{"compound": "LiAgRhF6", "space_group": "P-31c", "method": "DFT-r2SCAN", "spin wave stiffness [meV Å²]": 473, "exchange stiffness [pJ/m]": 1.7}
{"compound": "Ni2PtUO8", "space_group": "Cmmm", "method": "DFT-r2SCAN", "spin wave stiffness [meV Å²]": 369, "exchange stiffness [pJ/m]": 4.4}
{"compound": "Sc6IrP2", "space_group": "P-62m", "method": "DFT-r2SCAN", "spin wave stiffness [meV Å²]": 372, "exchange stiffness [pJ/m]": 3.1}
{"compound": "RbTcH2Cl8", "space_group": "P-1", "method": "DFT-r2SCAN", "spin wave stiffness [meV Å²]": 155, "exchange stiffness [pJ/m]": 0.42}
{"compound": "K2TlCu2Cl6", "space_group": "C2/m", "method": "DFT-r2SCAN", "spin wave stiffness [meV Å²]": 128, "exchange stiffness [pJ/m]": 0.17}
{"compound": "Ag3HfF8", "space_group": "Pm-3m", "method": "DFT-r2SCAN", "spin wave stiffness [meV Å²]": 422, "exchange stiffness [pJ/m]": 1.1}
{"compound": "VMn2As", "space_group": "Fm-3m", "method": "DFT-r2SCAN", "spin wave stiffness [meV Å²]": 1020, "exchange stiffness [pJ/m]": 30}
{"compound": "Ni3Ir2", "space_group": "R-3m", "method": "DFT-r2SCAN", "spin wave stiffness [meV Å²]": 606, "exchange stiffness [pJ/m]": 14}
{"compound": "Y2ZnGa2", "space_group": "C2/m", "method": "DFT-r2SCAN", "spin wave stiffness [meV Å²]": 525, "exchange stiffness [pJ/m]": 1.1}
{"compound": "SrCa2SbO6", "space_group": "R-3", "method": "DFT-r2SCAN", "spin wave stiffness [meV Å²]": 534, "exchange stiffness [pJ/m]": 1.5}
{"compound": "Sc4MnGa3", "space_group": "R-3m", "method": "DFT-r2SCAN", "spin wave stiffness [meV Å²]": 527, "exchange stiffness [pJ/m]": 4.0}
{"compound": "KNa2HgF6", "space_group": "R3", "method": "DFT-r2SCAN", "spin wave stiffness [meV Å²]": 74, "exchange stiffness [pJ/m]": 0.19}
{"compound": "NaV2Cl8", "space_group": "C2/m", "method": "DFT-r2SCAN", "spin wave stiffness [meV Å²]": 114, "exchange stiffness [pJ/m]": 0.44}
{"compound": "perovskite MgNi3C", "method": "DFT-r2SCAN", "spin wave stiffness [meV Å²]": 167, "exchange stiffness [pJ/m]": 0.70}
{"compound": "CaAg2InF8", "space_group": "P2/m", "method": "DFT-r2SCAN", "spin wave stiffness [meV Å²]": 90, "exchange stiffness [pJ/m]": 0.23}
{"compound": "Ba2MgPtO6", "space_group": "Fm-3m", "method": "DFT-r2SCAN", "spin wave stiffness [meV Å²]": 299, "exchange stiffness [pJ/m]": 1.8}